K2AlH5 in P4/mmm, Pb substituting for Al, 1 in 4 by DD-PBE0 (remark: doubtful) → calculated largest eigenvalue gap in the neighborhood of the Fermi level 1.501 eV
InGaAs2 in I-42m, Pb substituting for Ga (site 2 of 2), 12.5% Pb by HSE06 → calculated largest eigenvalue gap in the neighborhood of the Fermi level 0.213 eV, calculated E_LUMO − E_HOMO 0.000 eV [lab value: undoped Ga0.5In0.5As (alloy, F-43m): band gap 0.81 eV]
Ba5P4 in Cmce, tellurium atom occupying a phosphorus lattice site (next to 1 P), 1 in 16 by PBEsol → calculated largest eigenvalue gap in the neighborhood of the Fermi level 0.852 eV, calculated E_LUMO − E_HOMO 0.000 eV
Pb7STe6 in C2/m, sodium atom occupying a lead lattice site (site 4 of 4), 1 in 21 by PBEsol → calculated largest eigenvalue gap in the neighborhood of the Fermi level 0.674 eV, calculated E_LUMO − E_HOMO 0.000 eV